Computed values

intermetallic Mn$_{3}$Sn$_{2}$ in Pnma, (001) biaxial strain, ε = -0.75%; HSE (remark: doubtful); atomic volume 20.6 Å^3/atom